Simulation summary

[SevenNet-l3i5 (machine-learned potential)] hexagonal NbMoCo6 (space group P-6m2): formation energy = -0.1 eV/atom
[GW (G0W0@PBE)] rock-salt sodium bromide, 4.5 GPa: calculated smallest direct gap = 7.056 eV [experiment: NaBr (Fm-3m) at ambient pressure: band gap 7.4 eV]
[PBE+U] orthorhombic MgV2O5 (space group Cmcm): formation energy = -2.6 eV/atom
[r2SCAN meta-GGA] tetragonal Ga2Cu (space group P4/mmm) (remark: without LO-TO splitting): highest zone-center phonon = 243 cm-1
[DFT (PBE)] trigonal Li2SbOF5 (space group P3_1), ε_biax = +0.8% in the (0001) plane: lattice constant a = 5.133 Å, lattice constant c = 13.82 Å, density = 3.897 g/cm³, mean distance to the nearest neighbour = 1.936 Å, shortest distance from O to its first shell of neighbours = 1.855 Å, longest distance from O to its first shell of neighbours = 1.909 Å
[vdW-DF2] Mg3Zn2O5 (space group R-3m) (remark: doubtful): hole mass (harmonic mean over directions) = 1.310 m_e
[DFT (PBEsol)] orthorhombic In4Al4As3Sb5 (space group Pmm2): density = 4.965 g/cm³, mean distance to the nearest neighbour = 2.625 Å, lattice constant a = 4.359 Å, lattice constant b = 4.371 Å, lattice constant c = 24.59 Å, mean distance from the Al site to its 4 nearest neighbours = 2.609 Å
[DFT (PBE)] cotunnite HfO2 (space group Pnma), at 4.5 GPa: longest distance from O to its first shell of neighbours = 2.270 Å, change in volume = -1.879 %
[DFT (PBE)] tetragonal Mn3Ru3Sn2 (space group P4mm) (remark: doubtful): volume = 16 Å³/atom
[PBE+SOC] tungsten(IV) telluride, ultrathin sheet, biaxially strained in plane by -0.75%: ionization potential = 4.4 eV
[optB88-vdW] cubic Ge3Sb4 (space group Fd-3m) (remark: without LO-TO splitting): highest zone-center phonon = 166 cm-1
[PBE+U] monoclinic Au2CoGeO4 (space group Pc): magnetic moment = 0.0 μB/atom
[DFT (PBEsol)] hexagonal InNbC2 (space group P6_3mc), ε_biax = -1.5% in the (0001) plane: calculated smallest direct gap = 1.355 eV
[optB88-vdW] zinc-blende SiGe: bulk modulus = 72 GPa
[r2SCAN meta-GGA] rhombohedral BaTiO3 (space group R3m) (remark: doubtful: it includes the strain energy of another functional's geometry): energy relative to the P4mm structure = -0.80 meV/atom
[HSE06 hybrid DFT] tetragonal Sr2ScNbO6 (space group P4/mmm): calculated smallest direct gap = 2.230 eV